We ran DFT (PBEsol) on Ta at the Ga position in zinc-blende GaSb (F4̄3m, No. 216) (with 3.7% tantalum) (remark: doubtful: the moment doesn't fit the electron count, so bands are partly filled on this k-mesh) and found that its total magnetization of the cell is 1.75 μB and its highest spin moment of any atom is 0.884 μB. When a neutral Cr vacancy in tetragonal CrMn₅Fe₂ (I4/mmm, No. 139) (32-atom supercell, elemental reference states) is calculated with r2SCAN meta-GGA (remark: doubtful: the cell may not be fully relaxed), the energy of formation is 1.90 eV.